DFT results

compound, symmetry, theory, remark, LiNbO2–LiNbS2 mixing energy (P63/mmc endmembers as reference) [meV per atom]
Li4Nb4S7O, "Cm, No. 8", SOGGA, doubtful: it includes the strain energy of another functional's geometry, 54.21